{"formula": "Y-Fe-Ga compound YFeGa₅", "sg": "P4/mmm", "xc": "r2SCAN meta-GGA", "site-averaged Fe spin moment (incl. induced contributions) [μB]": 1.64}
{"formula": "FeSiP₃O₁₁", "sg": "R3̄c", "xc": "r²SCAN+U", "site-averaged Fe spin moment (incl. induced contributions) [μB]": 5}
{"formula": "Sr2LaMoO6", "sg": "C2/m", "xc": "r²SCAN+U", "site-averaged Mo spin moment (incl. induced contributions) [μB]": 1}
{"formula": "FeSb2O4", "sg": "P42/mbc", "xc": "r²SCAN+U", "site-averaged Fe spin moment (incl. induced contributions) [μB]": 4}
{"formula": "manganese aluminum phosphide MnAlP", "sg": "Pnma", "xc": "r2SCAN meta-GGA", "remark": "With all its spins parallel, the crystal lies 95 meV per spin above this order in r2SCAN, which is far less than in the model. So its spins don't follow the model, and none of these values can be relied on", "site-averaged Mn spin moment (incl. induced contributions) [μB]": 1.98}
{"formula": "rubidium lutetium nickel sulfide RbLuNiS₃", "sg": "P2₁/m", "xc": "r²SCAN+rVV10", "site-averaged Ni spin moment (incl. induced contributions) [μB]": 1.6}
{"formula": "strontium lanthanum iron oxide Sr₃LaFe₄O₁₂", "sg": "Im3̄m", "xc": "r2SCAN meta-GGA", "site-averaged Fe spin moment (incl. induced contributions) [μB]": 4.06}
{"formula": "FrTlMnCl4", "sg": "P21/m", "xc": "r²SCAN+U+rVV10", "site-averaged Mn spin moment (incl. induced contributions) [μB]": 5}
{"formula": "Ba2DyReO6", "sg": "Fm-3m", "xc": "r2SCAN meta-GGA", "remark": "With all its spins parallel, the crystal lies 9.5 meV per spin above this order in r2SCAN, which is far more than in the model. So its spins don't follow the model, and none of these values can be relied on", "site-averaged Re spin moment (incl. induced contributions) [μB]": 1.85}
{"formula": "Y-Co-Rh-Zn compound Y₂CoRhZn", "sg": "Imm2", "xc": "r2SCAN meta-GGA", "site-averaged Co spin moment (incl. induced contributions) [μB]": 0.79}
{"formula": "copper magnesium vanadium oxide Cu₂MgV₂O₈", "sg": "C2/m", "xc": "r²SCAN+U", "site-averaged Cu spin moment (incl. induced contributions) [μB]": 1}
{"formula": "barium dysprosium manganese oxide BaDy₂MnO₅", "sg": "Pnma", "xc": "r²SCAN+U", "site-averaged Mn spin moment (incl. induced contributions) [μB]": 5}
{"formula": "Cs₄KLiFe₂F₁₂", "sg": "R3̄m", "xc": "r²SCAN+U", "site-averaged Fe spin moment (incl. induced contributions) [μB]": 5}
{"formula": "Hf-Ti compound HfTi₂", "sg": "P6/mmm", "xc": "r2SCAN meta-GGA", "remark": "With all its spins parallel, the crystal lies 15 meV per spin above this order in r2SCAN, which is far less than in the model. So its spins don't follow the model, and none of these values can be relied on", "site-averaged Ti spin moment (incl. induced contributions) [μB]": 0.59}
{"formula": "VI₂Br", "sg": "Amm2", "xc": "r²SCAN+U+rVV10", "site-averaged V spin moment (incl. induced contributions) [μB]": 2}
{"formula": "FeCl2", "sg": "C2/m", "xc": "r²SCAN+U+rVV10", "site-averaged Fe spin moment (incl. induced contributions) [μB]": 4}
{"formula": "Y-Mg-Fe compound Y₂MgFe", "sg": "P4/mmm", "xc": "r2SCAN meta-GGA", "site-averaged Fe spin moment (incl. induced contributions) [μB]": 1.81}
{"formula": "Y3Fe2Si3", "sg": "Cmcm", "xc": "r2SCAN meta-GGA", "remark": "With all its spins parallel, the crystal lies 53 meV per spin above this order in r2SCAN, which is far less than in the model. So its spins don't follow the model, and none of these values can be relied on", "site-averaged Fe spin moment (incl. induced contributions) [μB]": 1.73}
{"formula": "lithium copper oxide Li₂CuO₂", "sg": "C2/m", "xc": "r²SCAN+U", "site-averaged Cu spin moment (incl. induced contributions) [μB]": 1}
{"formula": "KMnSnCl5", "sg": "C2/c", "xc": "r²SCAN+U+rVV10", "site-averaged Mn spin moment (incl. induced contributions) [μB]": 5}
{"formula": "silver cobalt iridium fluoride AgCoIrF₆", "sg": "P3̄1c", "xc": "r²SCAN+U", "site-averaged Co spin moment (incl. induced contributions) [μB]": 3}
{"formula": "barium strontium rhodium oxide Ba₃SrRh₂O₉", "sg": "P3̄m1", "xc": "r2SCAN meta-GGA", "site-averaged Rh spin moment (incl. induced contributions) [μB]": 1.99}
{"formula": "indium chromium chloride InCrCl₄", "sg": "C2/c", "xc": "r²SCAN+U+rVV10", "site-averaged Cr spin moment (incl. induced contributions) [μB]": 3}
{"formula": "Ti-Ta-Pt compound TiTaPt₆", "sg": "P4/mmm", "xc": "r2SCAN meta-GGA", "site-averaged Ti spin moment (incl. induced contributions) [μB]": 0.73}